Computed values

vdW-DF2 gives Co3Pd [I4/mmm, #139] a DOS within ~0.4 eV of EF of 1.058 states/eV per atom, a spin polarisation of the electronic states near the Fermi level of -74.07 % and a maximum local spin moment of 1.759 μ_B.
PBEsol+DMFT predicts that the PdCo2Ge2 (100) surface [P4/mbm, #127] (film thickness 10.2 Å) has a maximum PM-phase persistent d-shell moment of 1.006 μ_B, a largest instantaneous d-shell magnetic moment of 1.638 μ_B and a quasi-particle mass in units of the bare band mass of 2.243.
r²SCAN+D3(BJ) predicts that a substitutional Al impurity at the Hg site (AlHg) in Hg2Zn5Se7 [Imm2, #44] (substitution level 1/4) (remark: doubtful: it includes the strain energy of another functional's geometry) has a substitutional energy of -0.37 eV.
DFT (PBEsol) gives NaHClBr [Cm, #8] a V/N of 25.3 Å^3/atom.
OFR2 predicts that the (10-11) surface of D024 ZrPd3 [P63/mmc] (9.7 Å film) (remark: doubtful: it includes the strain energy of another functional's geometry) has an E_surf of 2.26 J/m^2.
PBEsol+SOC gives the NaMn3O6 (010) surface [C2/m, #12] (film thickness 4.2 Å) an EA of 5.10 eV.
DFT (r2SCAN) predicts that the (100) surface of AgGaTe2 [P21/c] (7.6 Å film) has a VBM depth below vacuum of 5.26 eV.
hybrid DFT (HSE06) gives a substitutional Bi impurity at the Hf site (BiHf) (4-fold site) in Hf3Ge2 [P4/mbm, #127] (substitution level 1/18) a substitutional energy of 3.03 eV.